Calculated properties

r2SCAN ΔSCF on r2SCAN+rVV10 geometries gives an N atom (bonded to 2 C and Sn, and to Mo of the surface; one of 2 alike) of intact adsorbed Sn(NMe2)4 on Mo(110)-(2×1) with 0.5 ML of O in threefold hollow sites (surface coverage 0.89 nm⁻²) (remark: its lab check passed, but had no case like this) a N 1s BE (vs. EF, one-point calibration to experiment) of 398.41 eV.
PBEsol predicts that a pseudomorphically strained Zr thin film on an adsorbate-free TaC(100) substrate (remark: the same calculation in r2SCAN+rVV10 missed its lab check on wetting) has a differential formation energy per atom of monolayer 1, unstrained bulk metal reference (wetting if negative) of -0.38 eV, a layer 2 addition energy per atom, relative to the equilibrium bulk metal of 0.01 eV, a layer 3 addition energy per atom, relative to the equilibrium bulk metal of -0.02 eV, an energy per unit area to cover the bare substrate with one monolayer taken from the bulk metal of -0.62 J/m² and a monolayer binding energy per adatom, relative to atoms in vacuum, for the first ML (> 0 if bound) of 7.17 eV.
r2SCAN with HSE06 band edges gives copper incorporated on the hafnium sublattice in ordered Hf0.5Zr0.5O2 in P-1 (alloy with ordered site occupancies) (remark: this method missed its lab check) a lowest value of q among the stable charge states of -3 e.
B2GP-PLYP-D3(BJ)//ωB97X-D3(BJ) gives Ta(OH)4 → Ta(OH)3 + OH (gas phase) (remark: not checked against measurements) a bond dissociation energy D_0 of 4.41 eV.
CCSD(T)//ωB97X-D3(BJ) predicts that gas-phase dissociative ionisation to a cation made up of loosely bound fragments (SnH2(AsH3) + e⁻ → SnH2⁺ + AsH3 + 2e⁻) (remark: not checked against measurements) has a thermochemical onset at 0 K of 8.21 eV.
PBEsol on r2SCAN geometries predicts that Al on N's site (in the electrode's outer plane; nearest its centre are Al at 0.0 Å, O at 1.8 Å and N at 2.0 Å) in a stack of m-HfO2(010) with TiN(001) top and bottom electrodes and 7.5 additional O atoms per nm² (remark: atoms' shifts narrowly missed their lab check; one small model of the interface; includes a wider rearrangement of the stack; atoms move off their sites) has a defect-induced Ti 2p core-level binding-energy shift without final-state effects, for an individual atom 2.8 Å from the defect centre of 0.03 eV, a defect-induced Ti 2p core-level binding-energy shift without final-state effects, for an individual atom 2.9 Å from the defect centre of -0.43 eV, a defect-induced ΔEB(Ti 2p) (initial state, averaged over 2 atoms 3.0 Å from the defect center) of -0.11 eV, a defect-induced Ti 2p core-level binding-energy shift without final-state effects, for an individual atom 3.1 Å from the defect centre of -0.81 eV, an initial-state Ti 2p BE shift due to the defect for the atom with the lower of 2 distinct values 3.2 Å from its center of -0.62 eV and an initial-state Ti 2p core-electron binding energy shift (ΔCEBE) induced by the defect on one atom lying 3.2 Å from its centre, the higher in value of 2 classes at that radius of -0.18 eV.
harmonic transition-state theory on RPBE//rev-vdW-DF2 predicts that Ir(CO)3* → Ir(CO)2* + CO* on Ir(211) has a base-10 logarithm of the forward reaction rate constant in s⁻¹ at 200 °C of 12.5, a base-10 logarithm of the forward reaction rate constant in s⁻¹ at 300 °C of 12.6, a base-10 logarithm of the forward reaction rate constant in s⁻¹ at 400 °C of 12.7 and a log10 kb (s⁻¹ per site, unit coverages) at 300 °C of 4.4.
r2SCAN+rVV10//rev-vdW-DF2 gives Rh(CO)2* on Rh(111) (remark: the same calculation in rev-vdW-DF2 missed its lab check; the slab's lower magnetic state isn't used) a formation energy w.r.t. Rh(s) + CH4(g) + H2O(g) + H2(g) of 2.74 eV.
r2SCAN+rVV10 predicts that tBuOH adsorbed on hydroxylated monoclinic HfO2(-111), with 2.3 terminal OH and 2.3 bridging OH per nm² (0.76 intact molecules per nm²) (remark: not checked against measurements) has an E_ads (negative for stable adsorption) of -1.47 eV.
B2GP-PLYP-D3(BJ)//ωB97X-D3(BJ) gives the gas-phase dissociative ionization e⁻ + Ti(OEt)2 → Ti(OEt) + OEt⁺ (rearranged) + 2 e⁻ (remark: not checked against measurements; a ground state's spin is unsure) a thermochemical onset at 0 K of 11.40 eV.
r2SCAN+rVV10//rev-vdW-DF2 predicts that the reaction Al(N(CH3)2)(Me-amd)* → Al(N(CH3)2)* + Me-amd* on Al/Ir-terminated IrAl(110) (Me-amd: N,N'-dimethylacetamidinate) (remark: this method puts whole depositions too far uphill) has a ΔE_rxn (species adsorbed separately) of 0.30 eV.
r2SCAN-D4/SMD//B3LYP-D4 predicts that Si–C bond scission in Si(OH)F2-CH3, a molecular model of low-k organosilicate glass, via acidic hydrolysis with H3O⁺ in water (explicit solvation by 3 further H2O, 1 mol dm⁻³ etchant, by an associative mechanism) (remark: this method missed its lab check; probably too high, as the hydronium must stay beside the bond) has a Δ‡G at 25 °C (greatest increase from the reactants or any preceding local minimum) of 171.3 kJ/mol and a per-bond log10 TST rate (rate in s⁻¹) for 1 M etchant at T = 25 °C of -17.2.